Calculated properties

r2SCAN predicts that Ta8Mn (110) (space group I4/mmm) has an E_ads of CO (r2SCAN) of -3.04 eV, an Ead of C using r²SCAN of -0.01 eV and a ΔE(C*) − ΔE(CO*) computed with r2SCAN of 3.03 eV.
r²SCAN+rVV10 gives GdCoAl5 (space group Cmcm) a ρ of 4.51 g cm⁻³, a signed distance to the hull of all other phases (positive above) of 258 meV/atom, a cohesive energy of the solid of 4.20 eV/atom and an electronic DOS g(EF) of 0.48 per eV per atom.
r2SCAN predicts that Hg4Te3S (space group P-4m2) has a ΔEf of -0.19 eV/atom.
the study of doping limits (r²SCAN, against HSE06's band edges) gives Be2Ge2As3P (space group C2) an upper limit of the Fermi level under n-type doping, measured down from the CBM of 0.11 eV and a p-type doping limit relative to the valence band maximum of -0.33 eV.